DFT results

ordered AlSb0.5P0.5 (P-4m2) by PBEsol -> E_mix (ref. AlP and AlSb, both F-43m) 70.39 meV atom⁻¹